Computed values

At the SCAN level, a neutral S-on-Pb antisite (S_Pb) (site 2 of 3) in Pb3Cd3S5Se (P1, #1) (24 atoms per supercell, pure elements as reference) (remark: doubtful: it includes the strain energy of another functional's geometry) shows a defect formation energy of 1.89 eV.
According to MACE-MPA-0 (machine-learned potential), YNbSn (P4/nmm) (remark: doubtful: the cell is unstable against strain in DFT) has a bulk modulus B of 81 GPa.
At the revTPSS level, Nb2V3Fe (R-3m) shows a density of states within about 0.4 eV of the Fermi energy of 1.043 states/eV per atom.
According to r2SCAN+D3(BJ), a two-dimensional crystal of TiSe2 (titanium selenide) (R-3m, #166) (2 layers thick) has a density of states within about 0.2 eV of the Fermi energy of 0.238 states/eV per atom.
According to r2SCAN+rVV10, the (010) surface of Ni3Cu7 (C2/m) (7.1 Å film) has a density of states within about 0.2 eV of the Fermi energy of 0.721 states/eV per atom.
According to r2SCAN, intermetallic Ti3Cu4Al2 (P-3m1, #164) has an a of 4.262 Å, a c of 7.958 Å, a D_calc of 5.992 g/cm³, an avg. NN distance r_NN of 2.546 Å and a shortest interatomic distance d_min of 2.531 Å.
At the MS0 level, a Ge atom occupying an As lattice site (Ge_As) in Sr3As2 (strontium arsenide) (P-3m1, #164) (1 out of 12) shows a total spin magnetic moment of the cell of 1 Bohr magnetons and a highest spin magnetic moment among all atomic sites of 0.227 Bohr magnetons.
At the PBEsol level, a neutral Mn-on-Ga antisite in Hf2Mn3Ga (R-3m) (24-atom cell, from the pure elements) shows a defect formation energy of 0.22 eV.
According to PBEsol, an As atom occupying a Se lattice site (As_Se) (site 2 of 2) in LaLuCu2O2Se2 (P4mm, #99) (1 out of 8) has a ΔE_sub of 1.11 eV.
According to HISS, the (11-20) surface plane of CaMg5As4 (calcium magnesium arsenide) (P-3m1, #164) (4.3 Å thick film) has an E_vac − E_VBM of 5.07 eV.
At the BLYP level, a neutral vacancy on the Mg sublattice (V_Mg) (site 2 of 7) in intermetallic Mg14NiSn (Amm2, #38) (simulation box of 32 atoms) shows a density of states within about 0.4 eV of the Fermi energy of 0.408 states/eV per atom.
According to SevenNet-l3i5 (machine-learned potential), Au2AgZn (R-3m) has a formation energy per atom of -0.14 eV per atom.